| Compound | System | Theory | Remark | Shortest bond from adsorbate S to surface Ru [Å] |
|---|---|---|---|---|
| atomic S adsorbed on H-covered Ru(0001) (1 ML H in fcc sites) | adsorbate surface density 0.99 × 10¹⁸ m⁻² | rev-vdW-DF2 | - | 2.31 |
| C2H5SH adsorbed on the clean RuO2(110) surface | molecular adsorption, coverage 0.85 nm⁻² | vdW-DF2 | at best metastable, as a reacted form is lower in r2SCAN+rVV10 | 2.52 |